Q: What does HSE06 give for ordered Mg0.5Cd0.5Te0.75S0.25 in Cm, no. 8?
A: The calculated E_gap is 1.89 eV.

Task: estimate the rSCAN result for the (10-10) surface of Ca2CdO3 in P-3m1 (5.9 Å film).
Answer: calculated E_gap 1.96 eV

Task: estimate the PBEsol+DMFT result for Co2FeGe in Pm-3m, no. 221.
Answer: calculated E_gap 0.00 eV

Task: estimate the HSE06 result for the (100) surface of Pd3AuIn in Cmcm (6.9 Å film).
Answer: calculated E_gap 0.00 eV

Q: What does HSE06 give for the Ti4SnC2P (11-20) surface in P-6m2, no. 187 (thickness t = 4.7 Å)?
A: The calculated E_gap is 0.00 eV.

Task: estimate the HSE06 result for the Zr5Al3 (1 0 1) surface in I4/mcm, no. 140 (thickness t = 4.8 Å).
Answer: calculated E_gap 0.00 eV

Task: estimate the rVV10 result for a sheet of PtSSe in C2/m (3 layers).
Answer: calculated E_gap 0.40 eV

Task: estimate the r²SCAN result for the Fe5Pt4Pd (1 1 0) surface in P2/m, no. 10 (thickness t = 4.6 Å).
Answer: calculated E_gap 0.00 eV